Calculations on CsAg5S3 (Pmma) (plane: (0 1 0), donors: 10, acceptors: 10, bias: 0.3, permittivity: 22.4) with HSE06 with spin-orbit coupling yield a calculated excess of its least direct gap over that gap of 0.04 eV and a density-of-states mass of the n side's electrons of 0.38 mₑ.